{"compound": "MgZn2S2Se", "space_group": "P3m1", "method": "GGA-PBEsol", "elastic stiffness c13 [GPa]": 41.54, "elastic stiffness c33 [GPa]": 118.0, "elastic stiffness c44 [GPa]": 18.93, "Voigt-Reuss-Hill Poisson ratio ν_VRH": 0.335, "polycrystalline longitudinal elastic wave velocity v_l [km/s]": 5.062, "polycrystalline transverse sound velocity [km/s]": 2.519}
{"compound": "Al3As2Sb", "space_group": "P3m1", "system": "cell parameters taken from Ga3As2Sb", "method": "GGA-PBEsol", "elastic stiffness c13 [GPa]": 38.20, "elastic stiffness c33 [GPa]": 131.4, "elastic stiffness c44 [GPa]": 30.60, "Voigt-Reuss-Hill Poisson ratio ν_VRH": 0.281, "polycrystalline longitudinal elastic wave velocity v_l [km/s]": 5.383, "polycrystalline transverse sound velocity [km/s]": 2.972}